Calculated properties

Mg2SiTeSe3 [Cm]; HSE06 (remark: doubtful: it includes the strain energy of another functional's geometry); mixing enthalpy with respect to I-42m Mg2SiSe4 and I-42m Mg2SiTe4 8.105 meV/atom